Relaxed structures from a DFT study of an ordered monolayer of the amine C8H19N (R-NH2 → RNH2*, R = octyl) on bare β-Mo2N(001)

They can include metastable forms, forms that only their symmetry keeps from distorting, and reference structures, such as a clean host or a free molecule. Many lattices were held, and may come from another functional. Learned potentials proposed many of the starting structures, and made any amorphous part.

A slab (8 C, 19 H, 8 Mo and 5 N atoms), relaxed in rev-vdW-DF2 with the first 6 atoms held:
40
Lattice="3.0036 -3.0036 0 3.0036 3.0036 0 0 0 36" pbc="T T F"
Mo 3.004 0 1
N 1.502 -1.502 1.111
Mo 0 0 1.221
Mo 1.502 1.502 2.975
N 3.004 0 3.085
Mo 1.502 -1.502 3.196
N 4.502 -1.5 5.048
Mo 0.01 -0.009 5.17
Mo 3.006 -0.001 5.32
Mo 4.513 1.484 6.984
Mo 4.515 -1.491 7.128
N 0.021 -0.002 7.308
H 2.07 0.18 9.29
N 1.828 1.181 9.378
H 2.716 1.664 9.586
H 2.847 -1.919 10.03
C 3.833 -1.624 10.445
H 3.778 -0.541 10.655
H 1.209 -0.485 11.448
C 1.141 0.588 11.715
H 2.145 0.875 12.087
H 5.112 0.51 12.447
C 3.116 -2.237 12.832
H 3.068 -1.171 13.123
H 3.46 1.854 13.772
C 0.414 -0.084 14.066
H 1.427 0.165 14.44
H 4.395 -0.148 14.822
C 5.411 0.089 15.199
H 2.376 -1.851 15.502
H 2.713 1.162 16.128
C 2.703 2.228 16.424
H 0.721 -0.555 16.789
H 3.689 -0.782 17.192
C 4.71 -0.576 17.566
H 4.712 0.488 17.864
H 1.949 0.485 18.539
C 1.982 1.558 18.792
H 2.978 1.768 19.216
H 4.242 -1.266 19.585

A slab (8 C, 19 H, 8 Mo and 5 N atoms), relaxed in rev-vdW-DF2 with the first 6 atoms held:
40
Lattice="3.0036 -3.0036 0 3.0036 3.0036 0 0 0 36" pbc="T T F"
Mo 3.004 0 1
N 1.502 -1.502 1.111
Mo 0 0 1.221
Mo 1.502 1.502 2.975
N 3.004 0 3.085
Mo 1.502 -1.502 3.196
N 1.504 1.498 5.048
Mo 2.996 -2.996 5.169
Mo 3.003 0.003 5.319
Mo 4.487 1.509 6.984
Mo 1.514 1.513 7.128
N 3.004 -2.982 7.307
H 3.179 -0.949 9.287
N 4.183 -1.177 9.378
H 4.653 -0.282 9.587
H 1.104 -0.158 10.031
C 1.39 0.831 10.445
H 2.474 0.787 10.653
H 2.527 -1.807 11.45
C 3.601 -1.868 11.716
H 3.881 -0.862 12.087
H 3.547 2.102 12.448
C 0.786 0.109 12.833
H 1.851 0.075 13.127
H 4.868 0.415 13.769
C 2.931 -2.604 14.065
H 3.156 -1.583 14.431
H 2.921 1.382 14.838
C 3.126 2.406 15.206
H 1.186 -0.595 15.514
H 4.186 -0.354 16.125
C 5.251 -0.317 16.425
H 2.426 -2.285 16.774
H 2.329 0.682 17.221
C 2.482 1.716 17.583
H 3.542 1.773 17.89
H 3.525 -1.127 18.535
C 4.592 -1.037 18.797
H 4.748 -0.026 19.208
H 1.797 1.244 19.602

A slab (8 C, 19 H, 8 Mo and 5 N atoms), relaxed in rev-vdW-DF2 with the first 6 atoms held:
40
Lattice="3.0036 -3.0036 0 3.0036 3.0036 0 0 0 36" pbc="T T F"
Mo 3.004 0 1
N 1.502 -1.502 1.111
Mo 0 0 1.221
Mo 1.502 1.502 2.975
N 3.004 0 3.085
Mo 1.502 -1.502 3.196
N 1.502 1.5 5.047
Mo 3.005 3 5.167
Mo 3.005 -0.004 5.322
Mo 4.507 1.499 6.986
Mo 1.515 1.504 7.127
N 3.006 -3 7.3
H 3.461 -2.094 9.423
N 1.433 1.238 9.417
H 2.024 0.409 9.569
H 4.344 0.232 10.043
C 4.647 -0.752 10.464
H 2.727 2.309 10.666
H 2.792 -1.119 11.484
C 3.867 -1.054 11.742
H 1.15 0.945 12.114
H 3.793 0.982 12.476
C 4.057 -0.025 12.857
H 5.126 0.025 13.135
H 2.153 -0.377 13.818
C 3.221 -0.329 14.101
H 3.48 -1.341 14.472
H 3.15 1.696 14.86
C 3.4 0.682 15.233
H 4.467 0.721 15.521
H 1.485 0.349 16.183
C 2.553 0.378 16.469
H 2.796 -0.638 16.835
H 2.512 2.398 17.228
C 2.748 1.384 17.604
H 3.816 1.408 17.884
H 3.833 -1.919 18.608
C 1.906 1.093 18.845
H 2.158 0.11 19.277
H 2.071 1.851 19.627

A slab (16 C, 38 H, 24 Mo and 14 N atoms), relaxed in rev-vdW-DF2 with the first 18 atoms held:
92
Lattice="-3.0036 9.0108 0 -6.0072 0 0 0 0 36" pbc="T T F"
Mo -3.004 0 1
Mo -6.007 3.004 1
Mo -3.004 6.007 1
N -1.502 1.502 1.111
N -4.505 4.505 1.111
N -7.509 7.509 1.111
Mo 0 0 1.221
Mo -3.004 3.004 1.221
Mo -6.007 6.007 1.221
Mo -4.505 1.502 2.975
Mo -1.502 4.505 2.975
Mo -4.505 7.509 2.975
N -3.004 0 3.085
N -6.007 3.004 3.085
N -3.004 6.007 3.085
Mo -1.502 1.502 3.196
Mo -4.505 4.505 3.196
Mo -7.509 7.509 3.196
N -4.508 1.503 5.037
N -7.505 4.497 5.053
N -4.506 7.507 5.095
Mo -6.007 0.013 5.19
Mo -3.008 3.006 5.171
Mo -6.017 6.002 5.194
Mo -3.008 0.015 5.315
Mo -6.008 3.002 5.327
Mo -3 5.995 5.317
Mo -1.52 1.502 6.987
Mo -4.508 4.515 6.991
Mo -7.516 7.511 6.975
Mo -4.512 1.486 7.127
Mo -7.489 4.542 7.14
Mo -4.496 7.501 7.097
N -0.013 0.005 7.348
N -3.003 3.016 7.306
N -5.998 6.029 7.365
H -2.732 5.318 9.346
N -4.584 1.496 9.4
N -1.797 4.885 9.392
H -5.561 1.787 9.522
H -7.15 5.643 9.633
H -7.623 8.414 9.557
H -2.215 0.217 9.69
H -4.004 2.281 9.723
H -1.788 2.833 9.85
C -4.313 0.266 10.185
C -1.743 3.795 10.398
H -5.61 3.91 10.54
H -5.745 6.991 10.528
C -2.859 0.129 10.593
H -4.943 0.248 11.092
H -2.625 3.847 11.065
H -3.469 7.72 11.139
C -6.477 3.858 11.232
H -2.589 0.953 11.28
C -5.62 7.796 11.28
H -6.468 1.725 11.598
H -6.465 4.797 11.814
C -4.244 7.668 11.927
H -4.141 5.511 12.046
H -6.397 7.639 12.054
H -4.179 2.596 12.191
C -6.339 2.661 12.175
H -4.078 8.534 12.596
C -4.071 6.379 12.73
H -7.917 6.385 12.806
C -5.009 2.607 12.925
H -1.161 2.674 12.908
H -5.105 0.476 13.262
H -4.916 6.282 13.44
H -4.882 3.531 13.515
C -2.76 6.314 13.512
H -2.728 1.253 13.705
H -2.663 4.165 13.692
C -4.883 1.391 13.843
H -2.686 7.199 14.17
C -2.61 5.047 14.355
C -3.507 1.228 14.493
H -6.44 5.059 14.498
H -5.658 1.446 14.631
H -6.567 8.088 14.594
H -3.475 4.965 15.041
H -3.299 2.088 15.159
C -7.32 4.999 15.161
H -4.205 8.755 15.16
C -6.373 8.933 15.278
H -7.238 4.064 15.739
H -7.258 5.84 15.871
C -5 8.754 15.924
H -7.161 8.887 16.053
H -4.932 7.803 16.476
H -1.778 0.559 16.632

A slab (16 C, 38 H, 24 Mo and 14 N atoms), relaxed in rev-vdW-DF2 with the first 18 atoms held:
92
Lattice="-3.0036 9.0108 0 -6.0072 0 0 0 0 36" pbc="T T F"
Mo -3.004 0 1
Mo -6.007 3.004 1
Mo -3.004 6.007 1
N -1.502 1.502 1.111
N -4.505 4.505 1.111
N -7.509 7.509 1.111
Mo 0 0 1.221
Mo -3.004 3.004 1.221
Mo -6.007 6.007 1.221
Mo -4.505 1.502 2.975
Mo -1.502 4.505 2.975
Mo -4.505 7.509 2.975
N -3.004 0 3.085
N -6.007 3.004 3.085
N -3.004 6.007 3.085
Mo -1.502 1.502 3.196
Mo -4.505 4.505 3.196
Mo -7.509 7.509 3.196
N -4.505 1.508 5.052
N -1.5 4.5 5.093
N -4.505 7.509 5.081
Mo -6.001 0.013 5.162
Mo -3.019 2.996 5.21
Mo -6.002 6.003 5.194
Mo -3.007 0.011 5.314
Mo -5.999 2.991 5.329
Mo -2.996 6.013 5.307
Mo -1.478 1.52 7.005
Mo -4.502 4.523 7.049
Mo -7.529 7.492 6.978
Mo -4.482 1.463 7.147
Mo -7.503 4.504 7.088
Mo -4.526 7.515 7.073
N -3.018 8.993 7.317
N -2.991 2.998 7.353
N -6.032 6.027 7.362
H -5.287 0.358 9.338
H -5.454 3.694 9.271
N -4.67 4.364 9.333
N -4.588 1.109 9.447
H -5.866 8.951 9.623
H -3.834 3.862 9.652
H -5.784 6.082 9.719
H -3.259 6.589 9.762
H -5.071 1.852 9.966
H -2.142 2.302 9.98
C -3.459 0.61 10.273
C -5.037 5.47 10.251
C -3.843 6.317 10.668
C -2.589 1.729 10.821
H -3.849 0.011 11.117
H -0.823 0.522 11.114
H -4.235 7.262 11.086
H -5.524 5.059 11.158
H -2.425 4.776 11.281
H -3.215 2.433 11.408
H -7.208 6.913 11.448
C -1.489 1.165 11.721
H -6.18 2.894 11.712
C -2.937 5.66 11.712
C -7.896 6.625 12.265
C -6.67 2.223 12.449
H -1.946 0.495 12.475
H -3.561 5.285 12.548
H -8.401 7.558 12.584
H -4.935 0.972 12.774
H -1.338 2.872 13.039
H -6.612 5.118 13.149
H -5.322 7.271 13.131
C -5.616 1.608 13.372
C -7.093 6.07 13.442
H -4.325 3.345 13.45
C -6.025 7.038 13.954
H -6.119 0.926 14.084
C -4.791 2.628 14.155
H -6.503 7.997 14.231
H -7.786 5.82 14.269
H -3.031 1.394 14.355
H -5.461 3.226 14.801
H -3.425 7.682 14.836
H -4.764 5.544 14.873
C -3.698 1.985 15.011
H -2.379 3.72 15.124
C -5.234 6.505 15.15
C -4.158 7.477 15.634
H -4.161 1.259 15.705
C -2.871 2.999 15.8
H -4.599 8.441 15.936
H -5.933 6.277 15.976
H -2.084 2.508 16.394
H -3.504 3.576 16.495
H -3.606 7.076 16.499

A slab (16 C, 38 H, 24 Mo and 14 N atoms), relaxed in rev-vdW-DF2 with the first 18 atoms held:
92
Lattice="-3.0036 9.0108 0 -6.0072 0 0 0 0 36" pbc="T T F"
Mo -3.004 0 1
Mo -6.007 3.004 1
Mo -3.004 6.007 1
N -1.502 1.502 1.111
N -4.505 4.505 1.111
N -7.509 7.509 1.111
Mo 0 0 1.221
Mo -3.004 3.004 1.221
Mo -6.007 6.007 1.221
Mo -4.505 1.502 2.975
Mo -1.502 4.505 2.975
Mo -4.505 7.509 2.975
N -3.004 0 3.085
N -6.007 3.004 3.085
N -3.004 6.007 3.085
Mo -1.502 1.502 3.196
Mo -4.505 4.505 3.196
Mo -7.509 7.509 3.196
N -4.502 7.509 5.043
N -4.505 1.499 5.1
N -1.506 4.51 5.053
Mo -6.006 6.007 5.146
Mo -2.988 3.005 5.197
Mo -3.008 8.995 5.204
Mo -6.005 3.014 5.316
Mo -3 6.013 5.32
Mo -6.004 8.998 5.317
Mo -1.499 1.495 6.978
Mo -4.483 4.503 6.969
Mo -7.508 7.507 6.985
Mo -4.512 1.505 7.102
Mo -1.519 4.466 7.136
Mo -4.506 7.536 7.131
N -6.004 5.994 7.263
N -5.999 0.005 7.38
N -3.01 2.979 7.368
H -5.946 4.046 9.15
N -6.943 4.239 9.356
N -4.583 7.551 9.428
H -6.668 7.2 9.48
H -3.999 6.733 9.636
H -1.488 2.247 9.674
H -4.037 8.382 9.688
H -6.975 5.154 9.818
H -3.403 0.553 10.035
H -3.541 3.595 10.02
C -5.861 7.491 10.19
C -1.439 3.188 10.259
C -2.797 3.527 10.84
C -6.239 8.815 10.837
H -2.726 5.7 11.031
H -5.794 6.706 10.966
H -6.724 3.025 11.085
H -8.341 8.367 11.08
H -2.39 0.168 11.453
H -3.098 2.684 11.48
H -5.036 1.758 11.68
C -2.813 4.806 11.681
C -7.49 8.686 11.713
H -4.968 4.796 11.877
H -1.927 4.827 12.349
C -4.846 0.974 12.436
C -4.079 4.911 12.531
H -7.341 7.877 12.456
H -4.226 7.07 12.637
H -0.933 0.581 12.799
H -3.966 1.314 13.016
H -4.109 4.051 13.226
C -4.196 6.206 13.33
C -6.046 0.881 13.377
H -6.447 3.009 13.359
H -6.329 6.023 13.643
H -3.282 6.343 13.94
H -5.88 0.078 14.118
C -6.338 2.197 14.104
C -5.421 6.235 14.243
H -5.698 8.375 14.236
H -2.446 1.853 14.36
H -5.463 2.474 14.726
H -2.029 4.294 14.897
C -1.583 2.159 14.981
H -5.348 5.41 14.977
C -5.605 7.561 14.978
H -7.745 7.356 15.352
C -1.89 3.499 15.649
H -4.69 7.785 15.558
H -1.471 1.373 15.751
C -6.817 7.573 15.909
H -2.806 3.449 16.259
H -7.072 3.812 16.31
H -6.942 8.551 16.4
H -6.721 6.81 16.698
